First-principles data

According to HSE06-D3(BJ)//r²SCAN+rVV10, the etch step (*O)2SiF2 + CH3F(g) → (*O)SiF3 + *OCH3 (CH3F breaking the Si-O back bond; once the site has reacted with 1 HF) on a-SiO2 (4.1 F/nm²) (at the Si that starts bonded to F at 1.56, F at 1.57, O at 1.60 and O at 1.60 Å, whose 1.60 Å bond breaks, 1.45 nm² cell) (remark: not checked against measurements; one patch of a glass that a learned potential made; one site of one small amorphous model; the surface is metastable, as it has a lower form) has an adsorption energy before reaction (negative if bound) of -0.27 eV and a reaction energy (from the separated reactants to the product) of -0.39 eV.

At the optB88-vdW//rev-vdW-DF2 level, the reaction N(CH3)2* → CH3NCH2* + H* on Mo/Si-terminated tetragonal MoSi2(110) (remark: the same calculation in rev-vdW-DF2 missed its lab check) shows an activation barrier from the adsorbed reactant of 0.94 eV.

According to PW6B95-D3(BJ)//ωB97X-D3(BJ), the gas-phase insertion CoCl2 + SiF2 → Co(SiClF2)Cl (remark: the same calculation in ωB97M-V missed its lab check on transition metals' reaction enthalpies; a ground state's spin is unsure) has a reaction enthalpy at 298 K of -88.8 kJ/mol.

At the HSE06 on r²SCAN geometries level, a Ga atom (neighbours O at 1.80, 1.81, 1.82 and 1.84 Å; nearest metal Zn at 3.01 Å; 3.75 Å from the defect) at an O vacancy (charge +2; the missing O was bonded to 1 In and 2 Ga; nearest metals In at 2.2 Å, Ga at 2.4 Å, Ga at 3.2 Å, In at 3.7 Å and Ga at 3.8 Å) in amorphous In-Ga-Zn oxide (In:Ga:Zn = 3:2:1) (remark: such values missed their lab check; a learned potential made the glass) shows a quadrupole coupling C_Q of ⁷¹Ga of -10.7 MHz and a field-gradient asymmetry η of 0.73.

At the r2SCAN level, the complex formed by a titanium atom occupying a zirconium lattice site and a magnesium atom occupying a zirconium lattice site (TiZr–MgZr) in monoclinic ZrO2 (P21/c, No. 14) (in its lowest form at each charge) (remark: the pair may not be bound; not checked against measurements) shows a relaxation volume (charge -3, Fermi level at the valence band top) of 1.3 Å³ and a relaxation volume (charge -3, Fermi level at the conduction band bottom) of 1.0 Å³.

According to ωB97M-V/C-PCM//B3LYP-D4, the wet-etch step in which H3PO4 in water breaks the Y-O bond of the Y2O3 cluster model Y(OH)2(H2O)-OY(OH)2(H2O) (3 further explicit waters, etchant at 1 mol/L, a path on which the metal first binds the new group) (remark: this method missed its lab check; includes the metal's uptake of water; the metal may hold too few waters; forms with a further bridge, which can be much lower, were left out) has a Gibbs energy of the reactant complex relative to the separated reactants (25 °C) of -159.7 kJ/mol, a Gibbs energy of the first transition state relative to the separated reactants (Y-O forms, 25 °C) of -165.4 kJ/mol, a Gibbs energy of the first intermediate relative to the separated reactants (with the bond whole and a new group other than water on the metal, 25 °C) of -222.4 kJ/mol and a Gibbs energy of the product complex relative to the separated reactants (25 °C) of -166.5 kJ/mol.

At the ωB97X-D3(BJ) level, an intermediate of the gas-phase ligand exchange Ru(Me-amd)2(CO)2 + BCl3 → Ru(Me-amd)Cl(CO)2 + BCl2N(C(CH3)(NCH3))(CH3) (singlet, with both the old and the new bonds; Me-amd: N,N'-dimethylacetamidinate) shows a B-N distance (bond that the reaction forms) of 1.51 Å and a B-N Mayer bond order (bond that the reaction forms) of 1.00.

According to r²SCAN+rVV10//rev-vdW-DF2, dissociation of adsorbed Si2H6 into 2 adsorbed SiH3 on Ru(0001) at a F precoverage of 11.8 nm⁻² (1.02 nm² cell) (remark: not checked against measurements; it may split as it lands; an adsorbed state may be short-lived) has a reaction energy (each species adsorbed separately) of -0.75 eV.

At the HISS + one-dimensional multiphonon theory with HSE06 coupling level, a nickel atom occupying a gallium lattice site (NiGa) in zinc-blende GaSb (F-43m, No. 216) (net spin 2 μB at charge -1 and 1 μB at charge -2) (remark: from an extrapolated curve; other routes probably dominate; such values missed their lab check badly, and real capture can be far faster) shows a direct multiphonon capture cross-section at 300 K (hole capture at charge -2) of 1.8e-20 cm².

According to ωB97X-D3(BJ), the gas-phase oxidative addition Mo(EtCp)2 + H2 → MoH2(EtCp)2 has a Hirshfeld charge on the Mo in the first reactant of 0.36 e, a H-H distance (reacting bond in the second reactant) of 0.76 Å and a H-H Mayer bond order (reacting bond in the second reactant) of 1.00.

At the LC-ωPBE-D3(BJ)/SMD//B3LYP-D4 level, Ge(OGeH3)2(GeH3)-GeH3 + HF2⁻ in water, Ge-Ge bond cleavage (cluster model of native-oxide-capped germanium) (3 further explicit waters, etchant at 1 mol/L, direct path with no adduct) (remark: this method missed its lab check) shows a Gibbs energy of the reactant complex relative to the separated reactants (25 °C) of 24.3 kJ/mol, a Gibbs energy of the first intermediate relative to the separated reactants (with the bond broken and a new group on the center, 25 °C) of 125.1 kJ/mol, a Gibbs energy of the second transition state relative to the separated reactants (Ge-F forms and H transfer, 25 °C) of 141.1 kJ/mol, a Gibbs energy of the second intermediate relative to the separated reactants (with the bond broken and a new group on the center, 25 °C) of 131.0 kJ/mol and a Gibbs energy of the product complex relative to the separated reactants (25 °C) of 4.9 kJ/mol.

At the DD-PBE0 on HSE06 geometries level, the complex formed by a nitrogen monovacancy and a boron atom occupying an aluminum lattice site (VN–BAl) in wurtzite AlN (P63mc, No. 186) (charge 0, spin 1/2, about Cs symmetry, nucleus: Al with 3 N at 1.89 to 1.90 Å, 3.36 Å from the atom with the most spin) shows a quadrupole coupling eQVzz/h of ²⁷Al of 8.69 MHz and a net spin on the atom (in its Voronoi cell) of 0.054 electrons.